- Ir self-diffusion along the Σ11 (113)[1-10] symmetric tilt grain boundary in fcc Ir: DFT (PBEsol) (remark: the same calculation in r2SCAN missed its lab check) E_m^vac along [1-10] for Ir 1.15 eV, E_m^vac along [33-2] for Ir 2.49 eV, diffusion barrier of the Ir self-interstitial along [1-10] 0.93 eV, diffusion barrier of the Ir self-interstitial along [33-2] 1.33 eV